Calculated properties

lanthanum osmium iodide (La6OsI10) (P-1, no. 2), neutral interstitial Os (Os_i), 34-site supercell, all Δμ = 0 relative to the elemental phases
functional: GGA-PBEsol
remark: doubtful
formation energy E_f: 2.37 eV